When VV⁰ in 3C-SiC (2.7% ¹³C, 0.8% ²⁹Si) at strain ε = (+1.5%, +1.5%, 0%) is calculated with r2SCAN hyperfine tensors in a cluster-correlation expansion (single nuclei), the spin dephasing time T2* is 1.03 µs.